First-principles data

compound & space group & theory & remark & mixing enthalpy with respect to P42/mnm K2O and P42/mnm Na2O [meV/atom] \\
\hline
KNaO & Cmmm & MACE-MPA-0 (machine-learned potential) & - & 14.57 \\
K5Na3O4 & Imm2 & GGA-PBEsol & - & 17.03 \\
KNa7O4 & Imm2 & DFT-LDA & doubtful: it includes the strain energy of another functional's geometry & 12.78 \\